At the r²SCAN+rVV10 level, NiCp2 adsorbed on bare anatase TiO2(101) (coverage 0.86 per nm², intact) (remark: not checked against measurements; the gap nearly closes, so it's sensitive to the cell and method) shows an E_ads (negative for stable adsorption) of -0.76 eV.

According to r²SCAN+rVV10, Ta(NMe2)5 adsorbed on fluorinated monoclinic HfO2(-111), with 18.3 F per nm² (coverage 0.76 per nm², intact) (remark: not checked against measurements; the surface is metastable, as it has a lower form; a bond of the surface opens) has an E_ads (negative for stable adsorption) of -1.90 eV.

According to r²SCAN+rVV10//rev-vdW-DF2, adsorbed CH2NH on Al/Ni-terminated NiAl(110) (remark: the same calculation in rev-vdW-DF2 missed its lab check) has an adsorption energy (negative values indicate binding) of -1.38 eV and a formation energy w.r.t. CH4(g) + NH3(g) + H2(g) of 1.30 eV.

According to HSE06-D3//r²SCAN+rVV10, AlCl3/α-cristobalite SiO2(101), single-silanol density 4.9 nm⁻² (coverage 0.61 per nm², intact) (remark: the same calculation in r2SCAN+rVV10 missed its lab check; counts from the monomer, though the vapour can be largely dimers) has an E_ads (negative for stable adsorption) of -1.77 eV.

According to r²SCAN+rVV10, adsorbed O3 on hydroxylated alpha-Al2O3(0001), 15.3 bridging OH/nm² (coverage 0.73 per nm², intact) (remark: not checked against measurements; the gap nearly closes, so it's sensitive to the cell and method) has an E_ads (negative for stable adsorption) of -0.46 eV.

According to rev-vdW-DF2//r²SCAN+rVV10, atomic H adsorbed on β-Si3N4(0001) with 6.0 NH2 and 6.0 NH per nm² (coverage 0.67 per nm²) (remark: not checked against measurements; a self-trapped state could be lower) has an E_ads (negative for stable adsorption) of -0.49 eV and an E_ads (vs. ½ H2) of 1.94 eV.

At the ωB97M-V//r²SCAN+rVV10 level, H2S adsorbed on Si(100)-(2×1), with one H on each dimer atom (coverage 0.85 per nm², intact) (remark: not checked against measurements) shows an E_ads (negative for stable adsorption) of -0.25 eV.

At the optB88-vdW//rev-vdW-DF2 level, Mo((CH3)3CN)2(N(CH3)2)2 adsorbed on Mo(110) precovered with 14.3 Zn per nm² (1.75 nm² cell) (remark: the same calculation in rev-vdW-DF2 missed its lab check on clean surfaces) shows an adsorption energy (negative values indicate binding) of -1.43 eV.

According to rev-vdW-DF2, RuO4 adsorbed on Ru(0001) precovered with 5.9 CO per nm² (1.02 nm² cell) (remark: this method missed its lab check on clean surfaces; a pose with a barely broken bond is lower; an adsorbed state may be short-lived; it may split as it lands) has an adsorption energy (negative values indicate binding) of -2.74 eV.

According to HSE06-D3//r²SCAN+rVV10, AlCl3 on the fully Ge–H terminated Ge(110) surface (coverage 0.74 per nm², intact) (remark: not checked against measurements; counts from the monomer, though the vapour can be largely dimers) has an E_ads (negative for stable adsorption) of -0.91 eV.

According to r²SCAN+rVV10//rev-vdW-DF2, MoOBr2 bound to the silicon-terminated (10-11) face of hexagonal-phase MoSi2 (remark: the same calculation in rev-vdW-DF2 missed its lab check) has an adsorption energy (negative values indicate binding) of -4.48 eV and a formation energy relative to Mo(s), HBr(g), H2O(g) and H2(g) of -3.69 eV.

According to ωB97M-V//r²SCAN+rVV10, C2H6* on hexagonal La2O3(0001) hydroxylated to 10.0 OH per nm² (coverage 0.83 per nm², intact) (remark: not checked against measurements; one of several forms of this termination; the surface is metastable, as it has a lower form) has an E_ads (negative for stable adsorption) of -0.35 eV.

According to HSE06-D3//r²SCAN+rVV10, AlMe2(OiPr) adsorbed on Si0.5Ge0.5(100)-(2×1), with one H on each dimer atom (coverage 0.82 per nm², intact) (remark: not checked against measurements; one random arrangement of the alloy; counts from the monomer, though the vapour can be largely dimers; at best metastable, as a reacted form is lower in r2SCAN+rVV10) has an E_ads (negative for stable adsorption) of -0.74 eV.